DFT results

GGA-PBE gives Nb1 Si8 Ta1 W2 in Cmm2 (Cmm2 order with 25% unlike pairs) (remark: doubtful: it includes the strain energy of another functional's geometry) a relative energy taking the Cmm2 atomic ordering with 50% unlike-species pairs as zero of 4.509 meV per atom.